Calculated properties

Compound, Symmetry, System, Functional, Result
hexagonal CaCu6Mg6, No. 191, "V_{Cu}^0, simulation box of 39 atoms", DFT (r2SCAN), average displacement of first-nearest-neighbor atoms away from the defect site -0.067 Å; maximum host-atom displacement Δr_max 0.622 Å
InGa3P2As2, Pmm2, "neutral As vacancy (next to 4 Ga), 32-atom cell, from the pure elements", PET-OMat-S (machine-learned potential), formation energy E_f 2.94 eV